At the r2SCAN + SOC level, electrons in Ba₆Hf₅S₁₆ in I4/mmm (remark: The undoped crystal's own electrons and holes change the coefficient by 10 μV/K or more up to 10¹⁸ per cm³ at 900 K, and the second set's often at heavier doping and lower temperature too. Those values hang on the gap, and on giving electrons and holes the same relaxation time. r2SCAN usually makes a gap too narrow. HSE06 gives these bands a gap of 1.32 eV) shows a (S²σ/τ)_max at T = 600 K subject to abs(S) ≥ 100 μV/K of 9.1 ×10¹⁰ W/(m K² s) and a (S²σ/τ)_max at T = 900 K subject to abs(S) ≥ 100 μV/K of 20 ×10¹⁰ W/(m K² s).
At the r2SCAN+rVV10 level, the 197Au Mössbauer spectrum of Rb₂AuBr₅ in I4mm shows a quadrupole splitting ΔEQ of Au of -0.32 mm/s, a principal EFG component Vzz at the Au site of -3.04 ×10²¹ V/m² and a ηQ(Au) of 0.00.
At the DFT-r2SCAN level, Na₄OsH₆ in R-3c shows a one-dimensional rms displacement of Na atoms at 298 K of 0.154 Å, a one-dimensional rms displacement of Os atoms at 298 K of 0.098 Å and a one-dimensional rms displacement of H atoms at 298 K of 0.177 Å.
At the r2SCAN + SOC level, ScCr₂Pd₉ in P4/mmm shows a Cr orbital moment for magnetization along the c axis of 0.013 μ_B and a mL(Cr) with spins along the a direction of 0.011 μ_B.
At the DFT-r2SCAN level, LaYPtZn in Amm2 shows a principal EFG component Vzz at the Pt site of -26.8 ×10²¹ V/m² and a ηQ(Pt) of 0.09.
At the G₀W₀@HSE06 level, wurtzite ZnO in P63mc (on the r2SCAN structure) shows a theoretical Eg of 3.81 eV. In the lab, it shows a band gap of 3.2 eV (300 K).
According to DFT-HSE06, Ge on Ga's site next to a vacancy of O in β-Ga2O3 in C2/m has a metastable trap level Et − Ev (2+/+) of 1.53 eV, a metastable trap depth Ec − Et (2+/+) of 2.67 eV, a metastable trap level Et − Ev (0/−) of 3.72 eV and a metastable trap depth Ec − Et (0/−) of 0.48 eV.
At the r2SCAN with HSE06 band edges level, a vanadium-for-Mg substitution in Ca₄MgSi₂N₆ in Fddd shows a no. of unpaired electrons for defect charge +3 of 0.00.
At the DFT-r2SCAN level, the 193Ir Mössbauer spectrum of Y₂Rh₃IrGa₄ in P-4m2 shows a quadrupole splitting ΔEQ of Ir of 3.67 mm/s, a principal EFG component Vzz at the Ir site of 23.8 ×10²¹ V/m² and a ηQ(Ir) of 0.00.
At the DFT-r2SCAN level, the 197Au Mössbauer spectrum of La₂CuAu in Pmn2₁ shows a quadrupole splitting ΔEQ of Au of -2.51 mm/s, a principal EFG component Vzz at the Au site of -23.1 ×10²¹ V/m² and a ηQ(Au) of 0.38.
According to DFT-r2SCAN, Mg₂CdZn₂S₅ in I-4m2 has a one-dimensional rms displacement of Mg atoms at 298 K of 0.113 Å, a one-dimensional rms displacement of Cd atoms at 298 K of 0.126 Å, a one-dimensional rms displacement of Zn atoms at 298 K of 0.109 Å and a one-dimensional rms displacement of S atoms at 298 K of 0.104 Å.
According to r2SCAN + SOC, Zr₂Fe₂In in Cmmm has a Zr orbital moment for magnetization along the c axis of -0.013 μ_B, a Fe orbital moment for magnetization along the c axis of 0.053 μ_B, a mL(Zr) with spins along the a direction of -0.015 μ_B and a mL(Fe) with spins along the a direction of 0.049 μ_B.